{"compound": "copper dialuminide (CuAl2)", "space_group": "I4/mcm, no. 140", "system": "Ge diffusion by exchange with a vacancy, on Al's site, paired with a vacancy of Al", "method": "r²SCAN", "remark": "not checked against measurements; activation energies built on it missed their lab check", "diffusion barrier along [001] [eV]": 0.71, "upper-bound migration barrier for diffusion in the (110) plane [eV]": 0.82, "upper bound on the 3D migration barrier [eV]": 1.06, "energy of the highest solute–vacancy exchange transition state above the lowest-energy solute–vacancy pair [eV]": 0.71}
{"compound": "NdScO3 crystallizing in the ilmenite structure type", "system": "stress-free", "method": "LDA", "remark": "not checked against measurements; the ilmenite-type cell's phonons weren't tested", "total energy with respect to the perovskite phase [meV per formula unit]": 648.3}
{"compound": "isolated neutral Rb–Cs diatomic system", "system": "lowest electronic state found, relative to the separate atoms", "method": "scalar-relativistic ωB97M-V", "remark": "not checked against measurements", "E_int at R = 3.75 Å [eV]": -0.432}
{"compound": "InGaZnO4 in a low-density amorphous state at 5.24 g/cm³", "system": "Ga atom (bonded to 4 O; 3.60 Å from the defect) at interstitial H (charge -1; as H on metal; nearest metals Zn at 1.7 Å, Zn at 1.8 Å, Zn at 2.9 Å, In at 3.0 Å and Ga at 3.6 Å)", "method": "HSE06 on r2SCAN geometries", "remark": "such values missed their lab check; a learned potential made the glass; usually not the lowest form at this charge; includes a lasting rearrangement of the glass", "⁷¹Ga NMR quadrupolar coupling parameter C_Q [MHz]": 7.5}
{"compound": "RuSi", "space_group": "Pm-3m", "system": "B trapped at a vacancy of Si, B next to 4 Ru and 1 Si", "method": "r2SCAN+rVV10 on rescaled r2SCAN geometries", "remark": "not checked against measurements", "ZPE-uncorrected E_bind(B_i–vacancy) with attraction taken as positive [eV]": 1.54, "Eb(B–vacancy) for interstitial B (positive = bound, incl. r²SCAN ZPE) [eV]": 1.58}
{"compound": "gaseous Ti(vinyl)4", "system": "name: tetravinyltitanium", "method": "binary-encounter-Bethe (BEB) theory on Hartree-Fock orbitals with an ωB97M-V threshold", "remark": "not checked against measurements; Hartree-Fock's electronic state may differ from DFT's", "total electron ionization cross section at 10 eV [Å²]": 0.117, "total electron ionization cross section at 12 eV [Å²]": 1.43, "total electron ionization cross section at 15 eV [Å²]": 4.17, "total electron ionization cross section at 20 eV [Å²]": 9.05, "total electron ionization cross section at 30 eV [Å²]": 16.3, "total electron ionization cross section at 50 eV [Å²]": 22.0}
{"compound": "2H-tungsten(IV) selenide", "system": "C interstitial", "method": "r2SCAN+rVV10 with HSE06 band edges", "remark": "a lower state may be missing", "ZPL (e⁻ capture at q = 0) [eV]": 0.75, "lattice relaxation energy for electron capture by the 0 charge state [eV]": 0.35, "avg. phonon energy (e⁻ capture at q = 0) [meV]": 20, "Huang–Rhys factor (lower bound) for electron capture in the 0 charge state": 17.5, "classical energy barrier to non-radiative electron capture by the defect in charge state 0 [eV]": 0.11, "PL FWHM (300 K, electron capture, initial charge 0) [eV]": 0.33}
{"compound": "splitting of chemisorbed SiHCl2 into adsorbed SiCl2 and a hydrogen adatom on Si-terminated NiSi2(111)", "method": "optB88-vdW//rev-vdW-DF2", "remark": "the same calculation in rev-vdW-DF2 missed its lab check", "activation energy from the adsorbed reactant [eV]": 0.96}
{"compound": "Gd impurity replacing Hf at the 180° DW on (010) in the polar o-phase (Pca2_1) of HfO2", "system": "with the tetragonal pattern reversed and the polar layers in register, which is locally Pbca, charge -1, defect at (0, 0, 0) of the non-polar parent's cell, one defect per 53 Å² of wall", "method": "PBEsol on r2SCAN+rVV10 geometries", "remark": "not checked against measurements; uncorrected for its images' field, which can attract the wall", "defect binding energy at the domain wall, where positive values favour binding [eV]": 0.048, "magnitude of the energy change of the defect from one domain to the other [eV]": 0.001}
{"compound": "SiCl3F on Si-terminated tetragonal WSi2(112)", "method": "r2SCAN+rVV10//rev-vdW-DF2", "remark": "the same calculation in rev-vdW-DF2 missed its lab check", "adsorption energy E_ads (negative = bound) [eV]": -0.41, "formation energy relative to HF(g), SiH4(g), HCl(g) and H2(g) [eV]": -4.28}
{"compound": "AlHI* → AlI* + H* on Al/Ir-terminated IrAl(110)", "method": "r2SCAN+rVV10//rev-vdW-DF2", "remark": "this method puts whole depositions too far uphill; a bond is so stretched that an adsorbate may be little more than its pieces", "ΔE_rxn (species adsorbed separately) [eV]": -0.11}
{"compound": "dissociative electron capture by gaseous HfH3(SH) to give HfH2(SH) + H⁻", "method": "B2GP-PLYP-D3(BJ)//ωB97X-D3(BJ)", "remark": "not checked against measurements", "thermodynamic energy threshold E_thr at 0 K [eV]": 2.78}